At the HSE06 ΔSCF on r2SCAN+rVV10 geometries level, an O atom (bonded to H and C) of intact adsorbed CF3COOH on (0001)-oriented α-Al2O3 with its surface hydroxylated to 15.3 bridging OH per nm² (surface coverage 0.73 nm⁻²) (remark: not checked against measurements; partly dissociated, with a bond stretched by over 18%) shows an O 1s BE shift (ref. O bound to H and C in CF3COOH gas) of -4.28 eV.
According to r2SCAN ΔSCF on HSE06 geometries, an O atom (bonded to 2 Si at 1.59 to 1.66 Å with an angle of 150°; 3.3 Å from the defect's centre; 1.0 Å into the amorphous SiO2 from the Si/SiO2 interface at the channel's upper face) at a Si dangling bond (backed by three Si) (charge -1; 0.3 Å into the Si from the Si/SiO2 interface at the channel's upper face) in a stack of Al-doped HfO2/SiO2/Si(001) (remark: atoms' shifts narrowly missed their lab check; one small model of the interface) has an O 1s core-level shift relative to the same atom in the defect-free structure of -0.52 eV.